Simulation summary

At the r²SCAN level, Ta2PtGa3 in #194 shows a density of states at the Fermi energy of 0.30 per eV per atom.